DFT results

Task: estimate the LDA on PBEsol geometries result for randomly located tungsten vacancy defects (V_W) in hexagonal tungsten carbide in No. 187 (W-site fraction 24%, overall site fraction 11.8/100) (remark: some light atoms bonded to each other; not fully relaxed).
Answer: density of states at the Fermi level 0.32 states/(eV atom)

Q: What does LAK on r²SCAN geometries give for an O atom (bonded to 1 In, 1 Ga and 1 Zn; 3.01 Å from the defect) at an O vacancy holding two H (charge 0; as two H on metals; the missing O was bonded to 1 In and 2 Zn; nearest metals Zn at 2.2 Å, In at 2.2 Å, Zn at 2.4 Å, In at 2.9 Å and Zn at 3.2 Å) in amorphous indium gallium zinc oxide with an atomic ratio of In:Ga:Zn = 2:1:3 (remark: such values missed their lab check; a learned potential made the glass)?
A: The quadrupole coupling C_Q of ¹⁷O is 4.65 MHz.

Q: What does ωB97M-V/C-PCM//B3LYP-D4 give for the aqueous oxidation of the Si-Ge bond of SiH2(OH)-GeH3 (a cluster model of SiGe) by H2O2 (3 further explicit waters, etchant at 1 mol/L, multistep oxidation) (remark: this method missed its lab check; the change with temperature is unreliable; ωB97M-V's barriers for Ge and SiGe are far above those from measured etch rates)?
A: The log10 of the Eyring rate per bond in s⁻¹ (80 °C, 1 mol/L of etchant) is -1.8.

Q: What does r2SCAN give for a Ga atom (bonded to 4 O; 3.06 Å from the defect) at interstitial H (charge -1; as H on metal; nearest metals Ga at 1.6 Å, Zn at 1.7 Å, Ga at 3.1 Å, Ga at 3.1 Å and Ga at 3.1 Å) in low-density a-InGaZnO4 model with ρ = 5.53 g·cm⁻³ (remark: not checked against measurements; a learned potential made the glass; usually not the lowest form at this charge; without the cell's charged background, about 0.2 eV higher per unit of positive charge; with the core hole its sign may differ)?
A: The initial-state Ga 1s binding-energy shift (relative to its element's mean in the defect-free film) is -0.41 eV and the initial-state Ga 1s binding-energy shift (relative to the same atom without the defect) is -0.11 eV.

Task: estimate the PBE0-D3(BJ) result for the gas-phase reaction MoCl5I → MoCl5 + I.
Answer: bond dissociation enthalpy at 298 K 2.8 kJ/mol and reaction entropy at 298 K and 1 bar 136 J/(mol K)

Task: estimate the PBEsol on HSE06 geometries result for a complex of a substitutional N dopant and interstitial O (N_Si–O_i) in diamond cubic silicon in No. 227 (charge 0, spin 1/2, about C1 symmetry, nucleus: N with 3 Si at 1.79 to 1.85 Å, part of the defect, 3.21 Å from the atom with the most spin).
Answer: isotropic ¹⁴N hyperfine coupling a 25.3 MHz, axial ¹⁴N hyperfine coupling b (A∥ = a + 2b) 1.05 MHz, quadrupole coupling eQVzz/h of ¹⁴N -2.47 MHz and net spin on the atom (in its Voronoi cell) 0.048 electrons

Q: What does r2SCAN give for a complex of an As-on-Ga antisite defect and an O atom occupying an As lattice site (As_Ga–O_As) in zinc-blende gallium arsenide (ground-state structure at each charge state q) (remark: one charge would lose its carrier to a band)?
A: The transition level above valence band (+1/-1) is 0.97 eV, the pressure coefficient of the transition level's height above the valence band (+1/-1) is 4 meV/GPa and the pressure coefficient of the transition level's depth below the conduction band (+1/-1) is 106 meV/GPa.

Q: What does HSE06-D3(BJ)//r²SCAN+rVV10 give for the reaction O-H* + Ru(C6H6)(chd) → O-Ru(C6H6)(chd·H)* (Ru(C6H6)(chd) = (benzene)(1,3-cyclohexadiene)ruthenium) on amorphous HfO2 surface with an OH density of 6.7 nm⁻² (1.19 nm² supercell) (remark: not checked against measurements; one patch of a glass that a learned potential made)?
A: The reaction energy (from the separated reactants to the adsorbed products) is -0.70 eV.

Task: estimate the r²SCAN+rVV10 result for wurtzite-type Ga0.75Sc0.25N with charge-balanced vacancy concentrations of 2.08% on the cation sublattice and 2.08% on the N sublattice (unstressed, disorder represented by a single Ga35Sc12N47 quasirandom cell).
Answer: mean Born effective charge of Ga (perpendicular to c) 2.67 e, mean Born effective charge of Ga (along c) 2.75 e, mean Born effective charge of Sc (perpendicular to c) 3.02 e, mean Born effective charge of Sc (along c) 3.27 e, mean Born effective charge of N (perpendicular to c) -2.76 e and mean Born effective charge of N (along c) -2.89 e

Q: What does r²SCAN+rVV10 give for the etch step (*N)SnF3 + HCl(g) → *NH + SnClF3(g) (HCl breaking the last Sn-N back bond; once the site has reacted with 2 HF; Sn in place of the reacting Si atom; the site also has a dative bond to *NH; the site also has a dative bond to *NH2) on β-Si3N4(0001) with 6.0 × 10¹⁴ NH2/cm² and 6.0 × 10¹⁴ NH/cm² (1.50 nm² surface cell) (remark: this method missed its lab check on barriers; a higher saddle may lie on the way; the saddle covers only a later part of the step)?
A: The activation barrier (from the adsorbed state) is 0.77 eV, the transition-state energy (relative to the separated reactants) is 0.19 eV and the overall barrier (largest rise from any state to a later one, desorption included) is 2.11 eV.

Task: estimate the transition-state theory on r²SCAN+rVV10 result for bis(cyclopentadienyl)ruthenium adsorbed on pristine TiN(100) (1.16 nm² supercell) (remark: not checked against measurements).
Answer: Arrhenius activation energy of molecular desorption (250 °C) 0.66 eV, log10 of the prefactor of molecular desorption in s⁻¹ (250 °C) 15.9, log10 of the rate constant of molecular desorption in s⁻¹ (150 °C) 8.0, log10 of the rate constant of molecular desorption in s⁻¹ (250 °C) 9.5, log10 of the rate constant of molecular desorption in s⁻¹ (350 °C) 10.5 and log10 of the rate constant of molecular desorption in s⁻¹ (450 °C) 11.2

Q: What does ωB97M-V//PBE0-D3(BJ) give for the gas-phase reaction TaF4(NEtMe) → TaF3(NEtMe) + F?
A: The bond dissociation enthalpy at 298 K is 582.1 kJ/mol, the Gibbs energy of reaction at 298 K and 1 bar is 542 kJ/mol, the Gibbs energy of reaction at 500 K and 1 bar is 514 kJ/mol and the Gibbs energy of reaction at 700 K and 1 bar is 485 kJ/mol.

Task: estimate the transition-state theory on r²SCAN+rVV10 result for the reaction [C2H3O2]* + Mo(CO)6 → [C2H3O2]Mo(CO)5* + CO at a full inhibitor layer of acetic acid (bound by AcOH + OH* → C2H3O2* + H2O; 5.4 per nm²), less one molecule per cell, on amorphous Al2O3 surface with an OH density of 7.2 nm⁻² (10 Pa gas pressure, 1.11 nm² cell) (remark: not checked against measurements; one patch of a glass that a learned potential made; the reference layer relaxed to a lower form; the slab has a lower form; with estimated vibrations).
Answer: Arrhenius activation energy of the reaction from the adsorbed state (250 °C) 1.23 eV, log10 of the prefactor of the reaction from the adsorbed state in s⁻¹ (250 °C) 12.2, log10 of the rate constant of the reaction from the adsorbed state in s⁻¹ (250 °C) 0.4, log10 of the reverse rate constant in s⁻¹ (250 °C) 8.8 and log10 of the reaction probability per collision (250 °C) -10.0

Task: estimate the transition-state theory on ωB97M-V//r²SCAN+rVV10 result for bis(ethylcyclopentadienyl)ruthenium adsorbed on a full inhibitor layer of butanoic acid (bound by nPrCOOH + OH* → C4H7O2* + H2O; 0.7 per nm²) on SiOCH, modeled as methylated amorphous SiO2 with 2.8 Si-CH3 and 1.4 OH per nm² (10 Pa gas pressure, 1.45 nm² cell) (remark: not checked against measurements; one patch of a glass that a learned potential made; the slab may have a lower form; with estimated vibrations).
Answer: log10 of the equilibrium fractional coverage by the intact molecule, ignoring reactions (250 °C) -7.7

Q: What does r²SCAN ΔSCF give for a Zn atom (with a share of the trapped electrons; neighbours O at 1.95 and 2.00 Å; nearest metal Zn at 2.42 Å; 1.94 Å from the defect) at an O vacancy holding one H (charge -1; as H on metal; the missing O was bonded to 4 Zn; nearest metals Zn at 1.8 Å, Zn at 1.9 Å, Zn at 2.2 Å, Zn at 2.8 Å and Zn at 3.4 Å) in amorphous InZnO_x (In/Zn = 1/5) (remark: not checked against measurements; a learned potential made the glass; it may ionize in a larger cell; metals trap two of the electrons, and in HSE06 such forms are almost never as stable as charge +1; without the cell's charged background, about 0.2 eV higher per unit of positive charge)?
A: The core-level Zn 2p binding-energy shift (relative to its element's mean in the defect-free film) is 0.55 eV.

Q: What does r2SCAN give for an O atom (neighbours Ga at 1.81 Å (which has 4 O), Ga at 1.90 Å (3 O), Ga at 2.04 Å (5 O); 2.89 Å from the defect) at an O vacancy (charge 0; the missing O was bonded to 1 In and 2 Ga; nearest metals Ga at 1.3 Å, Ga at 1.6 Å, In at 2.2 Å, In at 3.4 Å and Ga at 3.4 Å) in amorphous indium gallium zinc oxide with an atomic ratio of In:Ga:Zn = 1:4:1 (remark: not checked against measurements; a learned potential made the glass; with the core hole its sign may differ)?
A: The initial-state O 1s binding-energy shift (relative to its element's mean in the defect-free film) is 0.06 eV and the initial-state O 1s binding-energy shift (relative to the same atom without the defect) is -0.36 eV.

Task: estimate the LAK ΔSCF on r²SCAN geometries result for a Zn atom (with a share of the trapped electrons; neighbours O at 1.93, 2.02 and 2.13 Å; nearest metal Ga at 2.35 Å; 3.72 Å from the defect) at interstitial H (charge -1; as a hydroxyl; nearest metals Ga at 2.4 Å, Zn at 2.4 Å, Ga at 2.7 Å, Ga at 2.9 Å and Ga at 2.9 Å) in amorphous GaZnO_x (Ga/Zn = 2/1) (remark: not checked against measurements; a learned potential made the glass; metals trap two of the electrons, and in HSE06 such forms are almost never as stable as charge +1; includes a lasting rearrangement of the glass; without the cell's charged background, about 0.2 eV higher per unit of positive charge).
Answer: core-level Zn 2p binding-energy shift (relative to its element's mean in the defect-free film) -0.18 eV

Q: What does optB88-vdW//rev-vdW-DF2 give for the dissociation of CH3OH* into CH3O* and H* on N-terminated ε-TaN(10-11) (remark: the same calculation in rev-vdW-DF2 missed its lab check)?
A: The activation barrier from the adsorbed reactant is 0.20 eV and the energy of the transition state relative to the gas-phase reactant is -1.34 eV.

Q: What does LAK + Landauer transport give for Ta_Sc substitution at the Σ5 (210)[001] STGB in Cu3Au-type Al3Sc (areal solute density 0.89 atoms/nm²) (remark: the same calculation in r2SCAN missed its lab check on pure metals' clean boundaries; may not be converged)?
A: The specific resistance added to the clean boundary's is 0.010 fΩ m², the specific resistance is 1.57 fΩ m², the mean electron reflection probability is 47.5 % and the Landauer conductance per area is 0.3018 ×10¹⁵ S/m².

Task: estimate the r2SCAN result for rock-salt Al0.67Sc0.33N doped with 16.7 at.% Y (cation basis) (unstressed, disorder represented by a single Al24Sc16Y8N48 quasirandom cell) (remark: not checked against measurements).
Answer: lattice constant a 4.392 Å

Q: What does rev-vdW-DF2 give for the reaction Al(CH3)I2* → Al(CH3)I* + I* on Mo(111) (remark: this method missed its lab check)?
A: The activation barrier from the adsorbed reactant is 0.07 eV and the energy of the transition state relative to the gas-phase reactant is -3.97 eV.

Q: What does RPBE//rev-vdW-DF2 give for the reaction Ru(tmm)(CO)3* → Ru(tmm)(CO)2* + CO* on Ru(0001) precovered with 7.5 NH per nm² (1.59 nm² cell, tmm: trimethylenemethane) (remark: the barrier may be too high, as the path starts above the reactants' lowest state; an earlier saddle may be higher; the clean surface's value is doubtful)?
A: The energy of the transition state less that on the clean surface, both relative to the gas is 1.64 eV.

Q: What does PBE0-D3(BJ)//ωB97X-D3(BJ) give for the electron-impact fragmentation of NBr2 gas into the cation NBr⁺ and the atomic anion Br⁻ (remark: not checked against measurements)?
A: The thermochemical threshold energy at 0 K is 8.96 eV.

Q: What does r²SCAN-D4//ωB97X-D3(BJ) give for the gas-phase dissociative ionization e⁻ + Zn(OEt)2 → Zn(OEt) + OEt⁺ (rearranged) + 2 e⁻ (remark: not checked against measurements)?
A: The thermochemical threshold energy at 0 K is 9.78 eV.

Q: What does PBEsol at r²SCAN's lattice give for a complex of a Sn vacancy defect and interstitial H (Vac_Sn–H_i) in rutile tin dioxide (charge -3, C1 but nearly Cs symmetry, local vibrational mode: the 3rd highest of 3 found about its light atoms, mostly of atoms other than the defect's H, in a phonon gap) (remark: its lab check passed, but had no case like this; further local modes may be missing)?
A: The harmonic wavenumber is 408 cm-1.

Task: estimate the PBEsol result for interstitial Ar (Ar_i) in zinc-blende SiGe (ordered alloy, at the energy minimum of the migration path) (remark: not checked against measurements).
Answer: isotropic principal value of the elastic dipole (positive if it expands the crystal) (charge 0) 12.9 eV

Q: What does RPBE give for oxygen vacancy near the Si4O5N2/Si(001) interface (0.3 Å into the amorphous Si4O5N2 from interface 1, total charge 0, reaction: Si-Si + HF → Si-F + H-Si) (remark: one path at one site in one model; the reactants have a lower arrangement; not checked against measurements)?
A: The energy of the initial state relative to the neutral site alone and HF in the gas is 1.25 eV.

Task: estimate the r²SCAN+rVV10 result for scandium-doped tetragonal HfO2 (space group P42/nmc) with Sc on 12.5% of its cation sites and compensating vacancies on 3.12% of its O sites (epitaxial constraint: polar phase (111), biaxial strain +2%, orientation of lowest energy for this phase, 1 SQS, Hf28Sc4O62) (remark: not checked against measurements; the tetragonal cell is distorted, and is tetragonal only on average).
Answer: shortest edge of the pseudocubic cell 5.061 Å, middle edge of the pseudocubic cell 5.097 Å and longest edge of the pseudocubic cell 5.173 Å

Task: estimate the r²SCAN+rVV10 result for Si-substituted Pbca Hf0.5Zr0.5O2 (antipolar orthorhombic), Si/(all cations) = 6.25% (epitaxial constraint: polar phase (111), biaxial strain 0%, orientation of lowest energy for this phase, 1 SQS, Hf15Zr15Si2O64).
Answer: effective coordination number of O 3.1 and mean bond length of O 2.088 Å

Q: What does r²SCAN + Boltzmann transport with a constant relaxation time give for hexagonal CaAuBi intermetallic in No. 186 (r2SCAN-relaxed structure) (remark: this method missed its lab check on Hall coefficients for a constant mean free path; without dispersion, so weakly bound layers or chains may lie too far apart; its Fermi surface is small, so slight doping could change this greatly; the mean Hall coefficient's sign depends on the scattering that is assumed; so anisotropic that a polycrystal's value can lie far from the mean)?
A: The ordinary weak-field Hall coefficient at 295 K (negative if electron-like) (field along a) is 17.1 ×10⁻¹⁰ m³/C, the ordinary weak-field Hall coefficient at 295 K (negative if electron-like) (field along c) is -149 ×10⁻¹⁰ m³/C and the ordinary weak-field Hall coefficient at 295 K (negative if electron-like) (averaged over directions) is -38.4 ×10⁻¹⁰ m³/C.

Q: What does PBE0-D3(BJ)//ωB97X-D3(BJ) give for the gas-phase DI channel e⁻ + InBr2 → 2e⁻ + InBr⁺ + Br (remark: not checked against measurements)?
A: The thermochemical threshold energy at 0 K is 10.68 eV.

Q: What does rev-vdW-DF2 give for the reaction CH3F* → CH3* + F* on Si-terminated TaSi2(10-12) (remark: not checked against measurements)?
A: The reaction energy (each species adsorbed separately) is -2.08 eV.